Crystal	System	Theory	Remark	min. N–F dist. [angstrom]	Average change in bond vectors far from the dopants [angstrom]
freestanding Hf$_{0.5}$Zr$_{0.5}$O$_2$ membrane with (101) faces and 6 cation layers, derived from the tetragonal P42/nmc polymorph	indexed on a 3.6 × 3.6 × 5.2 Å cell, Hf and Zr in alternate planes, bare, doped with 1 N for O and 1 F for O per 45 Å² cell, dopants in the outermost cation layer	r2SCAN+rVV10	not checked against measurements; the doped film is only metastable	4.28	0.01